HSE06 predicts that Sb2AsS2 (C2/m) has a theoretical band gap of 0.48 eV. rev-vdW-DF2 predicts that Hf$_2$SeBr$_5$ (Cm, monoclinic) has an enthalpy of formation of -1.30 eV/atom. r²SCAN predicts that InHgMg$_2$ (P4/mmm, tetragonal) has a volumetric mass density of 7.01 g/cm^3, a decomposition energy (negative if stable) of 24 meV per atom, a cohesive energy of 1.73 eV/atom and a Fermi-level density of states of 0.34 per eV per atom. r²SCAN predicts that eta-Ti$_3$N$_2$ has an electrical resistivity of a square nanowire 8 nm wide at 300 K (r2SCAN) of 49.6 μΩ cm.